Simulation summary

HSE06 ΔSCF on r2SCAN+rVV10 geometries predicts that an O atom (bonded to H and C; donating an H bond to O) of intact adsorbed acetylacetone (enol) on hydroxylated m-HfO2(001) at a bridging OH coverage of 7.6 nm⁻² (coverage 0.95 per nm²) (remark: not checked against measurements; at best metastable, as a reacted form is lower) has an O 1s CLS relative to the O bonded to H and C in gas-phase acetylacetone (Hacac) of -0.67 eV.

PBEsol ΔSCF on HSE06 geometries predicts that an O atom (bonded to 3 In at 2.06 to 2.19 Å and 1 Zn at 2.13 Å; 3.3 Å from the defect's centre; 5.1 Å into the amorphous InGaZnO4 from the interface) at an O vacancy with added N (charge -1; 2.5 Å into the amorphous InGaZnO4 from the interface) in a stack of amorphous Al2O3 on amorphous InGaZnO4 (remark: atoms' shifts narrowly missed their lab check; one small model of the interface; includes a wider rearrangement of the stack) has an O 1s core-level shift relative to the same atom in the defect-free structure of 0.05 eV, an initial-state component of the O 1s CLS vs. the same atom in the defect-free cell of -0.02 eV and a final-state term of ΔEB(O 1s) relative to the same atom in the defect-free model of 0.07 eV.